1. perfluorobutadiene adsorbate on clean Al(111), non-dissociative adsorption, θ = 0.91 nm⁻²: r2SCAN+rVV10 (remark: at best metastable, as a reacted form is lower in r2SCAN+rVV10) minimum C-Al distance between adsorbate C and surface Al 2.10 Å, largest change in C-C bond length on adsorption 0.166 Å, maximum change in C–F bond length upon adsorption 0.080 Å
2. alpha-Al2O3 (R-3c), Hf on Al's site next to Zr on Al's site, charge +1, spin 1/2, about C3 symmetry, nucleus: Zr with 6 O at 2.02 to 2.18 Å, part of the defect and with the most spin: DD-PBE0 on HSE06 geometries (remark: hardly checked against measurements for such a metal; much of the isotropic part may be the PAW potential's error; the isotropic part is numerically unsure by about 3 MHz; the orbital term is left out, and may be large; the isotropic part lacks core polarization) isotropic ⁹¹Zr HFCC 41.6 MHz
3. cubic diamond (carbon), substitutional tungsten impurity, μ_tot(q = -2) = 0 μB, μ_tot(q = -3) = 1 μB: DD-r2SCAN (remark: an unsure charge correction; such values missed their lab check) E_opt (vertical), electron photoionization to the conduction band from charge -3 0.65 eV, vertical emission energy for radiative hole capture at charge state -3 4.94 eV
4. InAlP2 (P-4m2) with Zn on 12.5% of the In sites (1.4×10²¹ cm⁻³), ordered alloy, periodic array of neutral dopants, at the undoped r2SCAN lattice, no spin-orbit coupling: TASK on r2SCAN geometries (remark: the same calculation in HSE06 missed its lab check) hole effective mass from the plasma frequency 0.680 m_e, intraband plasma frequency 1.66 eV
5. Ti5Si3 (pentatitanium trisilicide) (P6_3/mcm), S bound to the Ti vacancy, lowest-energy Ti site, S with 5 Ti neighbours, energy includes V_Ti formation, referenced to gaseous S2 and elemental Ti: r²SCAN (remark: not checked against measurements; a site further from the vacancy may bind it more) solution energy without ZPE correction -0.35 eV, E_sol (with ZPE) -0.31 eV
6. H interstitial near the amorphous La2O3/amorphous SiO2 interface, 1.6 Å deep in the a-La2O3 layer measured from interface 1, with bonds to 1 La and 1 O when charged +1, and to 3 La when charged -1: r²SCAN (remark: one site in one model; not converged with the cell's size; its depth differs with its charge; the same calculation in HSE06 missed its lab check) ε(+1/-1) − E_VBM, a-La2O3 2.54 eV
7. one V atom on free-standing monolayer 1T-TiS2 with one S vacancy in the upper face, where it lands from below: r2SCAN+rVV10 (remark: this method missed its lab check) z − z_mid, with z_mid the mid-plane of the sheet -2.53 Å
8. amorphous InGaO_x (In/Ga = 3/1), In atom (bonded to 6 O at 2.07 to 2.38 Å), defect-free, melt-quenched sample 7: HSE06 on r2SCAN geometries (remark: such values missed their lab check, which had only other elements; a learned potential made the glass) ¹¹⁵In quadrupole coupling C_Q (eQV_zz/h) 218 MHz
9. GaP(110) slab, otherwise clean, reaction Al(CH3)2* → AlCH3* + CH3* (decomposition of an adsorbed fragment; the group's CH3 moves to a surface Ga atom that is bonded to its site, and its Al atom bonds to a surface P atom that is two bonds from its site) at two bonded surface atoms (Ga-CH3 and P-Al(CH3)2), computational cell spanning 1.25 nm^2: r2SCAN+rVV10 (remark: the surface rearranged as it relaxed) zero-point correction to the activation barrier (from the start of the path) 0.00 eV
10. CdTe:Sb (F-43m, N_Sb = 2.3×10²⁰ cm⁻³, 1.56% of Te sites), regular array of uncharged dopant atoms, r2SCAN+rVV10-optimized cell of the undoped host, spin-orbit effects omitted: LAK on r2SCAN geometries (remark: not checked against measurements; its carriers are neither clearly free nor bound; the valence band edge is ill-defined) doping-induced shift of the lowest sublevel of the split valence band edge -0.156 eV, weight of the lowest split VBM level in the spectral function 30 %, energy shift upon doping of the second-lowest component of the split valence band maximum 0.124 eV, spectral weight (SW) of the second lowest of the levels split from the top of the valence band 69 %
11. interstitial H near the interface of Si2N2O on Si(001), 8.4 Å into the Si from interface 1, bonded to 2 Si at charge +1, bonded to 1 Si at charge -1: HSE (remark: one site in one model; a metastable level; this method missed its lab check; includes rebonding) optical (vertical) transition level ε_opt(-1→0) above the valence band edge of Si 0.39 eV, relaxation energy after the vertical transition from charge -1 to 0 0.31 eV, total mass-weighted displacement, 0/-1 5.0 amu^½ Å
12. bare NiSi (010) substrate (Pnma axes, b < a, c), Ti atom (bonded to 4 O, and to 2 Ni of the surface) of intact adsorbed Ti(OMe)4, coverage = 0.89/nm2: RPBE ΔSCF on r2SCAN+rVV10 geometries (remark: not checked against measurements; the thin slab distorts; the surface is metastable, as it has a lower form; partly dissociated, with a bond stretched by over 18%; less sure for a transition metal in a compound) core-level Ti 2p3/2 binding-energy shift (relative to Ti bonded to 4 O in gaseous Ti(OMe)4, after adding the adsorbate-free surface's work function) -2.44 eV
13. amorphous InGaO_x (In/Ga = 2/1), O atom (bonded to 3 In and 1 Ga; 3.03 Å from the defect) at an O vacancy holding one H (charge +1; as H on metal; the missing O was bonded to 4 In; nearest metals In at 2.2 Å, In at 2.2 Å, In at 2.4 Å, In at 2.6 Å and In at 3.6 Å): LAK on r2SCAN geometries (remark: such values missed their lab check; a learned potential made the glass) electric quadrupole coupling constant C_Q of the O-17 nucleus 2.82 MHz
14. H-decorated V_O near the interface between the (001) face of monoclinic HfO2 and amorphous SiO2, 2.0 Å deep in a-SiO2, measured from interface 1: HSE (remark: one site in one model; one charge is only metastable; includes a wider rearrangement of the stack; this method missed its lab check) trap level Et(+1/0) above EV of monoclinic HfO2 6.38 eV
15. the gas-phase ion-pair formation e⁻ + Ge(MeCp)2 → Ge(MeCp)⁺ + MeCp⁻ + e⁻: ωB97M-V//ωB97X-D3(BJ) (remark: not checked against measurements) thermochemical reaction threshold ΔE(0 K) 5.92 eV
16. N on O's site near the interface of amorphous HfO2 on amorphous In3GaZn2O8, 0.5 Å into the amorphous In3GaZn2O8 from interface 1, at a site bonded to 1 Ga + 1 Hf + 1 Zn: HSE (remark: one site in one model; a metastable level; the glass itself may hold the carrier; includes a wider rearrangement of the stack; not converged with the cell's size; this method missed its lab check) ε(+3/+2) − E_VBM, a-In3GaZn2O8 1.65 eV, CTL (+3/+2) depth below the a-In3GaZn2O8 CBM 0.62 eV, ε(+3/+2) − E_VBM, a-HfO2 2.04 eV, CTL (+3/+2) depth below the a-HfO2 CBM 3.51 eV, ε(+2/+1) − E_VBM, a-In3GaZn2O8 1.54 eV, CTL (+2/+1) depth below the a-In3GaZn2O8 CBM 0.72 eV
17. perovskite BaTiO3 with 1 Ba replaced by Cd in a supercell of 8 formula units, fully relaxed to zero stress, Cm: HSE06 on r2SCAN+rVV10 geometries (remark: not checked against measurements; functionals give different space groups) calculated bandgap energy 3.40 eV
18. monoclinic zirconia (P2_1/c), osmium replacing zirconium, charge 0, spin 1, about C1 symmetry, nucleus: Zr with 7 O at 2.05 to 2.26 Å, 3.19 Å from the atom with the most spin: HSE Voronoi spin population of the atom 0.002 electrons, l = 0 projected spin population in the atom's PAW sphere 0.003 electrons, p contribution to the site's PAW-sphere spin magnetisation 0.001 electrons
19. reduced-density amorphous InGaZnO4 (ρ = 5.53 g cm⁻³), O atom (bonded to 2 In and 1 Ga; 2.76 Å from the defect) at an O vacancy holding two H (charge 0; as two H on metals; the missing O was bonded to 3 In and 1 Ga; nearest metals Ga at 1.9 Å, In at 2.3 Å, In at 2.4 Å, In at 2.8 Å and Zn at 3.3 Å): r²SCAN (remark: not checked against measurements; a learned potential made the glass; includes a lasting rearrangement of the glass; with the core hole its sign may differ) O 1s XPS binding energy shift (initial-state approximation) referenced to the mean of all O sites in the defect-free film -0.22 eV, initial-state ΔBE(O 1s) vs. the same atom without the defect 0.01 eV
20. silicon adatom on molybdenum (100): transition-state theory on PBEsol (remark: the same calculation in r2SCAN+rVV10 missed its lab check on barriers) rate constant k_hop(25 °C) per path, easiest direction 2.7e-14 s⁻¹, rate constant k_hop(100 °C) per path, easiest direction 5.5e-09 s⁻¹, rate constant k_hop(250 °C) per path, easiest direction 0.0065 s⁻¹, rate constant k_hop(400 °C) per path, easiest direction 15 s⁻¹
21. gaseous IrCp(cod), name: (1,5-cyclooctadiene)(cyclopentadienyl)iridium: G0W0@ωB97X-D3(BJ)//ωB97X-D3(BJ) (remark: not checked against measurements) binding energy of occupied level 25, counted from the highest, with levels of like energy grouped 23.8 eV, binding energy of occupied level 26, counted from the highest, with levels of like energy grouped 25.4 eV, binding energy of occupied level 27, counted from the highest, with levels of like energy grouped 27.2 eV
22. the aqueous cleavage of the Si-C bond of SiH-CH2 at a corner of the cage Si4(CH2)6, whose other corners bear H (a cluster model of SiC) by OH⁻, 3 further explicit waters, etchant at 1 mol/L, direct path with no adduct: ωB97M-V/C-PCM//B3LYP-D4 (remark: this method missed its lab check) ΔG of the reactant complex vs. separated reactants (25 °C) 44.9 kJ mol⁻¹, Gibbs energy of the first transition state relative to the separated reactants (Si-O forms and Si-C breaks, 25 °C) 134.9 kJ/mol, relative free energy of the post-cleavage intermediate carrying a new group on its center (25 °C, sum of isolated reactants set to zero) 113.3 kJ mol⁻¹, ΔG of TS2 vs. separated reactants (H transfer, 25 °C) 115.9 kJ mol⁻¹, relative free energy of the product complex (PC) at 25 °C, with the sum of the isolated reactants set to zero -64.2 kJ mol⁻¹
23. bare AlN (10-10) substrate, surface N atom (bonded to 2 Al, and to Ta of the adsorbate; 0.3 Å above the adsorbate-free surface's top heavy atom) beside reacted TaCl5 (split into Cl4Ta (on Al and N) and Cl (on Al)), coverage = 1.08/nm2: HSE06 ΔSCF on r2SCAN+rVV10 geometries (remark: its lab check passed, but had no case like this; other products may be lower) binding energy Eb of the nitrogen 1s level with respect to the vacuum level of the surface without adsorbates (calibrated to one measured line) 401.79 eV, ΔBE(N 1s) vs. the substrate peak 0.67 eV
24. Ir(111)/Pca2_1-Hf0.5Zr0.5O2(111)/Ir(111) junction in short circuit, 6 cation planes thick, ordered alloy, fcc Ir strained to fit the film, abrupt single-domain model, polarization counted from cubic fluorite, with 1/2 F added for each outermost cation at its top interface, polarized away from the top interface: RPBE on r2SCAN+rVV10 geometries (remark: the same calculation in HSE06 missed its lab check) conduction-band offset from the electrode Fermi level (P away from the interface) 2.11 eV, electron barrier height for polarization directed toward the interface 2.08 eV, p-type Schottky barrier with polarisation pointing away from the interface 2.02 eV, hole Schottky barrier height with polarization pointing toward the interface 2.04 eV